DFT results

Q: What does PBE give for cubic ordered BeSe0.75S0.25 (space group P-43m, #215) (-3% biaxial strain in the (111) plane, other dimensions held)?
A: The E_strain is 20.60 meV per atom and the average in-plane stress (tensile positive) is -6.999 GPa.